formula  space group  system  theory  remark  result
Cu2NiSn  P4/mmm  -3% uniaxial strain along [110]  r²SCAN  -  lowest optical phonon at the zone centre (negative if imaginary) 119.1 cm⁻¹
CrGe2  P6222  -  PET-OMat-S (machine-learned potential)  without LO-TO splitting  highest zone-center phonon frequency 256 cm⁻¹